DFT results

La2Ni2In in Pbam, relaxed using the r2SCAN functional, c the shortest axis and b the longest by r2SCAN -> ballistic conductance per unit area across the (111) plane 0.401 ×10¹⁵ S/m²
LuZnSn2 in P4/nmm, at the r2SCAN equilibrium geometry by PBEsol -> ballistic conductance per unit area across the (001) plane 0.426 ×10¹⁵ S/m², ballistic conductance per unit area across the (100) plane 0.610 ×10¹⁵ S/m², ballistic conductance per unit area across the (110) plane 0.566 ×10¹⁵ S/m², ballistic conductance per unit area across the (101) plane 0.586 ×10¹⁵ S/m², ballistic conductance per unit area across the (111) plane 0.556 ×10¹⁵ S/m²
Pt8In2As in P4/mmm, r2SCAN structure by LAK -> ballistic conductance per unit area across the (001) plane 0.310 ×10¹⁵ S/m², ballistic conductance per unit area across the (100) plane 0.357 ×10¹⁵ S/m², ballistic conductance per unit area across the (110) plane 0.367 ×10¹⁵ S/m², ballistic conductance per unit area across the (101) plane 0.356 ×10¹⁵ S/m², ballistic conductance per unit area across the (111) plane 0.365 ×10¹⁵ S/m²
CaGa2 in P63/mmc, r2SCAN structure by r2SCAN + SOC -> ballistic conductance per unit area across the (0001) plane 0.0642 ×10¹⁵ S/m², ballistic conductance per unit area across the (10-10) plane 0.100 ×10¹⁵ S/m², ballistic conductance per unit area across the (11-20) plane 0.101 ×10¹⁵ S/m², ballistic conductance per unit area across the (10-11) plane 0.0935 ×10¹⁵ S/m²
Ba2Pd in Pnma, structure optimized with r2SCAN, axes chosen so that c > a > b by HSE06 -> ballistic conductance per unit area across the (001) plane 0.150 ×10¹⁵ S/m², ballistic conductance per unit area across the (100) plane 0.226 ×10¹⁵ S/m², ballistic conductance per unit area across the (010) plane 0.213 ×10¹⁵ S/m², ballistic conductance per unit area across the (110) plane 0.235 ×10¹⁵ S/m², ballistic conductance per unit area across the (101) plane 0.216 ×10¹⁵ S/m², ballistic conductance per unit area across the (011) plane 0.200 ×10¹⁵ S/m²
pentavanadium trisilicide in I4/mcm, at the r2SCAN equilibrium geometry by HSE06 -> ballistic conductance per unit area across the (001) plane 0.235 ×10¹⁵ S/m², ballistic conductance per unit area across the (100) plane 0.208 ×10¹⁵ S/m², ballistic conductance per unit area across the (110) plane 0.217 ×10¹⁵ S/m², ballistic conductance per unit area across the (101) plane 0.237 ×10¹⁵ S/m², ballistic conductance per unit area across the (111) plane 0.238 ×10¹⁵ S/m²
Li2RhAl in F-43m by r2SCAN (remark: not checked against measurements) -> ballistic conductance per unit area across the (001) plane 0.804 ×10¹⁵ S/m², ballistic conductance per unit area across the (110) plane 0.760 ×10¹⁵ S/m², ballistic conductance per unit area across the (111) plane 0.766 ×10¹⁵ S/m², direction-averaged specific Sharvin conductance 0.780 ×10¹⁵ S/m²
C14 Laves phase ZrRu2, at the r2SCAN equilibrium geometry by r2SCAN -> ballistic conductance per unit area across the (0001) plane 0.563 ×10¹⁵ S/m², ballistic conductance per unit area across the (10-10) plane 0.452 ×10¹⁵ S/m², ballistic conductance per unit area across the (11-20) plane 0.458 ×10¹⁵ S/m², ballistic conductance per unit area across the (10-11) plane 0.503 ×10¹⁵ S/m²
Zr2SnC MAX phase in P63/mmc, r2SCAN structure by r2SCAN -> ballistic conductance per unit area across the (0001) plane 0.349 ×10¹⁵ S/m², ballistic conductance per unit area across the (10-10) plane 0.550 ×10¹⁵ S/m², ballistic conductance per unit area across the (11-20) plane 0.555 ×10¹⁵ S/m², ballistic conductance per unit area across the (10-11) plane 0.551 ×10¹⁵ S/m²
TiRuSi in Pnma, structure optimized with r2SCAN, axes chosen so that c > a > b by r2SCAN -> ballistic conductance per unit area across the (111) plane 0.127 ×10¹⁵ S/m²
LuIr3B2 in P6/mmm by r2SCAN + SOC (remark: not checked against measurements; the lattice has imaginary phonons at 295 K in one or more functionals) -> ballistic conductance per unit area across the (0001) plane 0.629 ×10¹⁵ S/m², ballistic conductance per unit area across the (10-10) plane 0.319 ×10¹⁵ S/m², ballistic conductance per unit area across the (11-20) plane 0.319 ×10¹⁵ S/m², ballistic conductance per unit area across the (10-11) plane 0.571 ×10¹⁵ S/m², direction-averaged specific Sharvin conductance 0.452 ×10¹⁵ S/m²
PdSn3 in Cmce, r²SCAN geometry, b < c < a setting by PBEsol -> ballistic conductance per unit area across the (001) plane 0.390 ×10¹⁵ S/m², ballistic conductance per unit area across the (100) plane 0.406 ×10¹⁵ S/m², ballistic conductance per unit area across the (010) plane 0.398 ×10¹⁵ S/m², ballistic conductance per unit area across the (110) plane 0.420 ×10¹⁵ S/m², ballistic conductance per unit area across the (101) plane 0.408 ×10¹⁵ S/m², ballistic conductance per unit area across the (011) plane 0.397 ×10¹⁵ S/m²
hafnium silicon selenide in P4/nmm, at the r2SCAN equilibrium geometry by PBEsol -> ballistic conductance per unit area across the (001) plane 0.0825 ×10¹⁵ S/m², ballistic conductance per unit area across the (100) plane 0.302 ×10¹⁵ S/m², ballistic conductance per unit area across the (110) plane 0.274 ×10¹⁵ S/m², ballistic conductance per unit area across the (101) plane 0.286 ×10¹⁵ S/m², ballistic conductance per unit area across the (111) plane 0.267 ×10¹⁵ S/m²
half-Heusler MgAuSn in F-43m, r2SCAN structure by r2SCAN -> ballistic conductance per unit area across the (001) plane 0.625 ×10¹⁵ S/m², ballistic conductance per unit area across the (110) plane 0.614 ×10¹⁵ S/m², ballistic conductance per unit area across the (111) plane 0.637 ×10¹⁵ S/m²
La3B2N4 in Immm, r2SCAN-relaxed structure, a < b < c by HSE06 -> ballistic conductance per unit area across the (111) plane 0.189 ×10¹⁵ S/m²
Hf5Si3 in P63/mcm, at the r2SCAN equilibrium geometry by r2SCAN -> ballistic conductance per unit area across the (0001) plane 0.377 ×10¹⁵ S/m², ballistic conductance per unit area across the (10-10) plane 0.261 ×10¹⁵ S/m², ballistic conductance per unit area across the (11-20) plane 0.259 ×10¹⁵ S/m², ballistic conductance per unit area across the (10-11) plane 0.358 ×10¹⁵ S/m²